Calculated properties

* the reaction CH3CH2CH2CH2* → CH3CH2CH2CH* + H* on Ru(10-11): optB88-vdW//rev-vdW-DF2 (remark: the same calculation in rev-vdW-DF2 missed its lab check) forward activation barrier from the adsorbed reactant 0.34 eV
* a-SiO$_2$ with an OH site density of 4.1 sites/nm², reaction C2H2N3* + H2 → triazole + H* at a full inhibitor layer of 1,2,4-triazole (bound by triazole + OH* → C2H2N3* + H2O; 3.4 per nm²), 1.45 nm² surface unit cell: ωB97M-V//r2SCAN+rVV10 (remark: r2SCAN+rVV10 missed its lab check on layers' densities and losses; one patch of a glass that a learned potential made; the slab has a lower form) E$_a$ from the adsorbed state 1.56 eV, transition-state energy referenced to the reactants at infinite separation 1.47 eV, reaction energy to the adsorbed products, relative to the separated reactants 0.01 eV, ΔE, separated reactants → separated products 0.78 eV, by-product desorption energy 0.77 eV
* HCl/β-Si$_3$N$_4$(10-10) adsorption system with site densities of 4.5 per nm² for NH$_2$ and 4.5 per nm² for NH, undissociated, 0.76 molecules/nm²: RPA+rSE@PBEsol//r2SCAN+rVV10 (remark: not checked against measurements; at best metastable, as a reacted form is lower in r2SCAN+rVV10) ΔE$_{ads}$ (negative means binding) -0.19 eV
* isolated neutral Te–Ba diatomic system, lowest electronic state found, head-on collision, vs. center-of-mass energy: scalar-relativistic ωB97M-V (remark: not checked against measurements) closest-approach distance at 1 eV 2.255 Å, closest-approach distance at 3 eV 2.163 Å, closest-approach distance at 10 eV 1.963 Å, closest-approach distance at 30 eV 1.683 Å, closest-approach distance at 100 eV 1.333 Å, closest-approach distance at 300 eV 1.030 Å
* (2×1)-reconstructed Si(100) surface with each dimer atom capped by one H, surface Si atom (bonded to 3 Si, and to Si of the adsorbate; level with the adsorbate-free surface's top heavy atom) beside the adsorbed product of the step Si-H* + Si(nPr)(OMe)3 → Si-Si(nPr)(OMe)2* + MeOH, adsorbed at an areal density of 0.85/nm²: r2SCAN on r2SCAN+rVV10 geometries (remark: the product may have lower forms) Bader atomic charge q(Si) in the electronic ground state -0.02 e, final-state Bader charge of Si, including the core-hole charge -1.50 e
* gas-phase protolysis Ni(acac)2 + HCl → Ni(acac)Cl + Hacac, Hacac: acetylacetone (enol), acac: acetylacetonate: ωB97M-V//ωB97X-D3(BJ) (ωB97X-V for some structures) Eckart tunnelling factor κ at 100 °C for the highest TS 1, Eckart tunnelling factor κ at 200 °C for the highest TS 1, Eckart tunnelling factor κ at 300 °C for the highest TS 1, Eckart tunnelling factor κ at 400 °C for the highest TS 1
* polar Pca2₁ phase of ZrO$_2$ with 3.12 cat.% Ba and compensating vacancies on 1.56% of O sites, (001) thin film under +3% epitaxial strain, equal biaxial, one Zr$_{31}$BaO$_{63}$ SQS supercell, single-domain, Cartesian 1 along the longest lattice vector of the polar cell, 3 along +P with fluorite as the zero of polarization: r2SCAN+rVV10 (remark: not checked against measurements) 33 component of the piezoelectric stress tensor e -2.55 C/m2, 31 component of the piezoelectric stress tensor e -4.09 C/m2, 32 component of the piezoelectric stress tensor e -2.81 C/m2, 15 component of the piezoelectric stress tensor e -0.79 C/m2, 24 component of the piezoelectric stress tensor e 0.29 C/m2
* cyclo[CCH(O)CH2CH2CCHCH2CH2] adsorbed on Ir(111): RPBE//rev-vdW-DF2 (remark: the same calculation in rev-vdW-DF2 missed its lab check) formation energy relative to H$_2$O(g), CH$_4$(g) and H$_2$(g) 10.31 eV
* (2×1)-reconstructed Ge(100) surface with each dimer atom capped by a single F, etch step (*Ge)2(*GeF)GeF + HF(g) → (*Ge)2GeF2 + *GeHF (HF breaking the Ge-Ge dimer bond), 1.28 nm² supercell: transition-state theory on rev-vdW-DF2//r2SCAN+rVV10 (remark: r2SCAN+rVV10 missed its lab check on barriers) log10(r/s⁻¹) for barrier crossing per vacant site from the gas at 1 Torr and 25 °C -8.4, log10(r/s⁻¹) for barrier crossing per vacant site from the gas at 1 Torr and 250 °C -3.4, log10(r/s⁻¹) for barrier crossing per vacant site from the gas at 1 Torr and 600 °C -0.6, log10 of the rate constant in s⁻¹ for reaction from the adsorbed state at 25 °C -4.1, log10 of the rate constant in s⁻¹ for reaction from the adsorbed state at 250 °C 3.2, log10 of the rate constant in s⁻¹ for reaction from the adsorbed state at 600 °C 7.1
* amorphous InGaZnO$_4$ with a low mass density of 4.75 g cm⁻³, Ga atom (bonded to 4 O; 3.76 Å from the defect) at interstitial H (charge +1; as a hydroxyl; nearest metals Zn at 2.4 Å, Zn at 2.4 Å, Ga at 2.7 Å, In at 2.9 Å and Zn at 3.4 Å): DFT (r2SCAN) (remark: such values missed their lab check; a learned potential made the glass) C_Q (e²qQ/h) of ⁷¹Ga 13.0 MHz, η$_Q$ 0.63
* 3-layer stack of α-In2Se3 (fourfold side down) in AbBcA BcCaB CaAbC stacking, atomic planes listed from the bottom, A/B/C for anions and a/b/c for cations: rev-vdW-DF2 with spin-orbit coupling (remark: not checked against measurements; rough, as the gap is nearly or fully closed) contribution of layer 2 from the bottom to the conduction band minimum 5 %, contribution of layer 3 from the bottom to the conduction band minimum 50 %
* the aqueous cleavage of the Si-N bond of Si(NH2)2-NH in the ring Si(NH2)2NH(SiH2NH) (a cluster model of silicon nitride) by F⁻, 3 further explicit waters, etchant at 1 mol/L, associative path: DLPNO-CCSD(T)/CBS//B3LYP-D4 plus ωB97M-V/SMD solvation (remark: this method missed its lab check; ωB97M-V's Si-N barriers are far below those from measured etch rates) activation free energy at 25 °C (largest rise from the reactants or any earlier minimum) 61.9 kJ/mol, log10 of the Eyring rate constant per bond (s⁻¹) at 25 °C and 1 M etchant 1.9
* O vacancy close to the GaN(0001)/Al$_2$O$_3$ interface, interface 2 between GaN (N face, (000-1)) and amorphous Al$_2$O$_3$, 3.2 Å into the Al$_2$O$_3$, 3 Al nearest neighbours: hybrid DFT (HSE06) (remark: one site in one model; shallow levels aren't counted; includes a wider rearrangement of the stack; a lower structure may be missing) stable charge state q at E$_F$ = E$_V$ (GaN) 2 e, stable charge q at the GaN conduction-band edge Fermi level position 0.00 e
* Si-Cl bond scission by H$_3$PO$_4$ in the halogen-etched Si model cluster Si(SiH$_3$)$_3$-Cl in water, with 3 extra explicit water molecules and 1 M etchant, via an associative route: ωB97M-V/SMD//B3LYP-D4 (remark: this method missed its lab check; no saddle was found, so a constrained structure stands in for it) relative free energy of TS2 at 25 °C (Si-Cl cleavage, separated reactants taken as zero) 69.9 kJ/mol
* an isolated pair of neutral Ga and Rh atoms, lowest electronic state found, relative to the separate atoms: scalar-relativistic ωB97M-V (remark: not checked against measurements) interaction potential at an internuclear distance of 1.3 Å 35.28 eV, interaction potential at an internuclear distance of 1.4 Å 20.65 eV, interaction potential at an internuclear distance of 1.5 Å 11.42 eV, interaction potential at an internuclear distance of 1.6 Å 5.600 eV, interaction potential at an internuclear distance of 1.8 Å -0.222 eV, interaction potential at an internuclear distance of 2 Å -2.168 eV
* 4H-silicon carbide, $\mathrm{Si_{C}}$–$\mathrm{O_{i}}$, 4H polytype, charge 0, C1 symmetry, local vibrational mode: the highest of 3 found about its light atoms, an asymmetric Si-O-Si stretch: RPBE at r2SCAN's lattice (remark: the structure changed as it relaxed) vibrational frequency in the harmonic approximation 1151 cm-1